{"formula": "ordered Zr₆Al₀.₅Ga₀.₅O", "sg": "R-3, no. 148", "case": "(0001) in-plane biaxial strain of +1.5%", "xc": "SevenNet-l3i5 (machine-learned potential)", "energy relative to the unstrained cell [meV/atom]": 4.169, "mean in-plane stress, positive in tension [GPa]": 2.132}
{"formula": "In₄N₃P", "sg": "Cm, no. 8", "case": "(001) in-plane biaxial strain of +0.8%", "xc": "PBEsol", "energy relative to the unstrained cell [meV/atom]": 0.993, "mean in-plane stress, positive in tension [GPa]": 1.317}
{"formula": "Pd10InHgSe2", "sg": "I4/mmm", "case": "-2% biaxial strain in the (001) plane", "xc": "PET-MAD-S 1.6 (machine-learned potential)", "energy relative to the unstrained cell [meV/atom]": 6.342, "mean in-plane stress, positive in tension [GPa]": -3.200}
{"formula": "Ge₅Si₈C", "sg": "R3m, no. 160", "case": "(0001) in-plane biaxial strain of -1%", "xc": "MACE-MPA-0 (machine-learned potential)", "energy relative to the unstrained cell [meV/atom]": 2.245, "mean in-plane stress, positive in tension [GPa]": -1.809}
{"formula": "manganese distannide (MnSn₂)", "sg": "I4/mcm, no. 140", "case": "(110) in-plane biaxial strain of +2.4%", "xc": "PET-OMat-S (machine-learned potential)", "energy relative to the unstrained cell [meV/atom]": 11.87, "mean in-plane stress, positive in tension [GPa]": 3.681}
{"formula": "scheelite strontium tungsten oxide", "case": "ε_[110] = +1.5%, uniaxial", "xc": "optB88-vdW", "energy relative to the unstrained cell [meV/atom]": 1.068, "uniaxial stress, positive in tension [GPa]": 1.481}
{"formula": "AlNiPdTi", "sg": "P-6m2, no. 187", "case": "+2% biaxial strain in (10-10), no Poisson relaxation", "xc": "EAM (force field)", "energy relative to the unstrained cell [meV/atom]": 8.193, "mean in-plane stress, positive in tension [GPa]": 3.878}
{"formula": "chalcopyrite CuBSe₂", "sg": "I-42d, no. 122", "case": "(001) in-plane biaxial strain of -3%", "xc": "PET-MAD-S 1.6+D3(BJ) (machine-learned potential)", "energy relative to the unstrained cell [meV/atom]": 13.79, "mean in-plane stress, positive in tension [GPa]": -4.572}